Calculated properties

## SO₂ (P2₁2₁2₁, no. 19), [001], [010] shear strain component = +1.5%
rVV10 results
energy relative to the unstrained cell: 0.121 meV/atom
shear stress: 0.150 GPa